First-principles data

According to DFT-r2SCAN, amorphous Ni₆₀Nb₄₀ with one Nb atom replaced by Sb (mean across local environments, one per site) (remark: not checked against measurements; a learned potential made the glass; only 1 site gave a value; sites were chosen for an easy hop of the host's atom) has a dopant–vacancy pair binding energy, adjacent Nb vacancy, positive if attractive of -0.02 eV and a barrier to jump into a neighbouring Nb vacancy of 0.41 eV.